First-principles data

Q: What does HISS give for a substitutional C impurity at the O site adjacent to a substitutional Sn impurity at the Hf site (C<sub>O</sub>–Sn<sub>Hf</sub>) in monoclinic hafnium oxide (O site with 3 Hf ligands, mean bond length 2.08 Å, net spin moment 0 μB when the charge is +2 and 1 μB when it is +1, metastable geometry at charge +1) (remark: it has rearranged away from the named sites; one charge is never the lowest (negative U); such barriers missed their lab check, and real ones can be far lower)?
A: The Marcus barrier for electron capture in charge state +2 is 0.00 eV.

Q: What does optB88-vdW//rev-vdW-DF2 give for the surface step Ir(CH<sub>3</sub>C(O)CHC(CH<sub>2</sub>)O)(acac)2* → Ir(acac)2* + CH<sub>3</sub>C(O)CHC(CH<sub>2</sub>)O* on the Ir(100) surface (acac: acetylacetonate) (remark: this method puts whole depositions too far uphill)?
A: The reaction energy for separately adsorbed reactants and products is -1.02 eV.

Task: estimate the r²SCAN-D4/SMD//B3LYP-D4 result for the aqueous oxidation of the Si-Si bond of SiHF2-SiH3 (a cluster model of silicon) by ClO⁻ (3 further explicit waters, etchant at 1 mol/L, multistep oxidation) (remark: this method missed its lab check).
Answer: reactant-complex free energy at 25 °C, referenced to the free reactants 25.0 kJ mol⁻¹, Gibbs free energy of the first intermediate (adduct) relative to the separated reactants at 25 °C 11.2 kJ mol⁻¹, free energy of intermediate 2 (an adduct) with respect to the isolated reactants at 25 °C -24.7 kJ mol⁻¹, Gibbs energy of the third transition state relative to the separated reactants (Si-O forms, Si-Si breaks and O-Cl breaks, 25 °C) -28.4 kJ/mol and relative Gibbs energy of the post-reaction complex (25 °C, separated reactants as zero) -501.5 kJ mol⁻¹

Task: estimate the r2SCAN meta-GGA result for a Ga atom (bonded to 5 O; 3.87 Å from the defect) at an O vacancy with one H 2.3 Å away (charge -1; as H on metal; the missing O was bonded to 1 In and 3 Ga; the metals nearest to the vacant site are Ga at 1.6 Å, Ga at 1.7 Å, Ga at 2.3 Å, In at 2.7 Å and Ga at 3.3 Å) in amorphous indium-gallium oxide (1:2 In:Ga) (remark: such values missed their lab check; a learned potential made the glass; metals trap two of the electrons, and in HSE06 such forms are almost never as stable as charge +1).
Answer: ⁷¹Ga quadrupolar coupling constant C_Q 12.4 MHz and EFG asymmetry parameter η 0.88

Task: estimate the binary-encounter-Bethe (BEB) theory on Hartree-Fock orbitals with an ωB97M-V threshold result for gaseous SiH(OH) (name: hydrido(hydroxo)silicon) (remark: this method missed its lab check).
Answer: peak total electron-impact ionisation cross-section 5.58 Å²

Task: estimate the r²SCAN+rVV10//rev-vdW-DF2 result for solid Zr(C17H29)(C7H7) (C17H29 has SMILES CC(C)(C)c1cc(C(C)(C)C)[c-](C(C)(C)C)c1, C7H7 has SMILES C1=CC=C[CH-]C=C1) (molecular crystal, space group P21/c, 4 formula units per primitive cell) (remark: the same calculation in rev-vdW-DF2 missed its lab check on differences between like compounds).
Answer: sublimation energy at 0 K without ZPE 138.8 kJ mol⁻¹ and enthalpy of sublimation at 298 K, estimated as the static sublimation energy minus 2RT 133.8 kJ mol⁻¹

Task: estimate the DD-r²SCAN result for interstitial N in HfZrO4 in Pc (net spin 1 μB at charge +2 and 0 μB at charge +1, in a metastable form at charge +1) (remark: from an extrapolated curve; such barriers missed their lab check, and real ones can be far lower).
Answer: electron capture barrier E<sub>b</sub> (classical, CCD, initial charge state q = +2) 1.29 eV

Task: estimate the r²SCAN on r²SCAN+rVV10 geometries result for an N atom (in C4H10N; bonded to H and C, and to Ti of the surface) of the adsorbed product of the step SiH2(NHtBu)2 → SiH2(NHtBu)* + NHtBu* on bare TiN(100) (coverage 0.86 per nm²) (remark: the program warned about the relaxation's electronic state; the product may have lower forms).
Answer: Bader effective charge of nitrogen in the ground state -1.27 e